Calculated properties

With PBE+U, we obtain for Hf2Eu3S7 (space group Cccm, No. 66) a lattice parameter a of 7.069 angstrom, a lattice parameter b of 24.61 angstrom and a lattice constant c of 6.959 angstrom.
Calculations on Ge2H2Cl4 (space group P21/c, No. 14) with LDA yield an E_f of -0.81 eV atom⁻¹.
Calculations on TcTlCsFCl5 (space group P4mm, No. 99) with r2SCAN+SOC yield an E_f of -1.44 eV atom⁻¹.
With SG4, we obtain for RbPbCl3 (space group R-3c) an E_f of -1.43 eV atom⁻¹.
Calculations on MoNi4Pd2Zn (space group P-4m2) with MACE-MPA-0 (machine-learned potential) (remark: without LO-TO splitting) yield a highest optical phonon frequency at Γ of 229 cm^-1.
With HSE06, we obtain for BiLi3O4 (space group I-42m, No. 121) an E_f of -1.54 eV atom⁻¹.
Calculations on AgCu2Co3Sb6 (space group R-3, No. 148) with r2SCAN yield a DOS within ~0.4 eV of EF of 0.591 states/eV per atom.
With r2SCAN, we obtain for Ag3Cu3Ga2 (space group Pmmm) a DOS within ~0.2 eV of EF of 0.291 states/eV per atom.
With r2SCAN, we obtain for Mn4V3Si (space group R-3m, No. 166) (remark: doubtful: it includes the strain energy of another functional's geometry) an E_f of -0.29 eV atom⁻¹.
Calculations on AlPd2Nb (space group P4/mmm, No. 123) with RPA@r2SCAN yield an E_f of -0.63 eV atom⁻¹.
With PBEsol, we obtain for Mg2Co2Si (space group P4/mbm) a volumetric mass density of 4.642 g/cm^3, a ⟨dNN⟩ of 2.377 angstrom, a lattice parameter a of 5.749 angstrom, a lattice constant c of 4.212 angstrom and an average nearest-neighbor distance at the 4-coordinate Si site of 2.222 angstrom.
With EV93, we obtain for Rb2TaSBr5 (space group I4mm) a theoretical E_gap of 2.06 eV.